First-principles data

Co on Al's site in α-Al2O3 (R-3c) (charge -1, 3 unpaired electrons, no free-carrier scattering, 1e20 defects/cm³, averaged over directions) was studied in r2SCAN + T-matrix and Boltzmann transport (remark: this method missed its lab check on dopants that give free carriers; the defect's scattering is probably a little low; leaves out scattering by the defect's spin or reorientation), where its lattice thermal conductivity reduction at 300 K equals 17 % and its additional thermal resistivity at 300 K equals 5.2 m K/kW. Within PBEsol (partly with r2SCAN force constants) + T-matrix and Boltzmann transport, a Hf substitutional on B (Hf_B) in BN (F4̄3m, #216) (N_defect = 1e20 cm^-3, charge state +1, free-carrier scattering omitted) (remark: the same calculation in r2SCAN missed its lab check on dopants that give free carriers; the defect's scattering is probably a little low; from a small supercell, whose images affect the defect strongly) is found to have a lattice thermal conductivity reduction at 300 K of 70 % and an additional thermal resistivity at 300 K of 2.7 m K/kW.